formula	symmetry	case	method	remark	maximum zone-center phonon frequency (no LO-TO splitting) [cm-1]
MgCd2Zn4O7	Cm	+1% biaxial strain in the (001) plane	PBEsol	without LO-TO splitting	532